Calculations on rhombohedral ZrCo$_3$ in R$\bar{3}$m, rhombohedral with r2SCAN meta-GGA yield an average Zr Bader charge of 1.51 e and an average Co Bader charge of -0.50 e.
Calculations on rhombohedral MgSnTe$_2$ in R$\bar{3}$m, rhombohedral with r2SCAN+rVV10 yield a main component V$_{zz}$ of the EFG tensor at Mg of 0.12 ×10²¹ V/m², a quadrupole asymmetry parameter for magnesium of 0.00, an abs(C$_Q$) for Mg of 0.569 MHz, a highest pure quadrupole resonance frequency of magnesium of 0.171 MHz, a main component V$_{zz}$ of the EFG tensor at Sn of 0.98 ×10²¹ V/m² and a quadrupole asymmetry parameter for tin of 0.00.
With r2SCAN meta-GGA, we obtain for monoclinic KPb$_2$NpO$_6$ in C2/m, monoclinic a number of electrons in occupied 6d states per Np atom of 1.7, a Np 6d-band center vs. VBM (occupied states) of -3.61 eV, a number of electrons in occupied 5f states per Np atom of 3.5, a Np 5f-band center vs. VBM (occupied states) of -2.06 eV, a number of electrons in occupied 2p states per O atom of 4.6 and an O 2p-band center vs. VBM (occupied states) of -2.13 eV.
Calculations on rhombohedral Bi$_2$CdHfO$_6$ in R3, rhombohedral with r2SCAN meta-GGA yield a m$_n$* parallel to the (001) plane of 0.99 m_e and a m$_e$* along c of 0.64 m_e.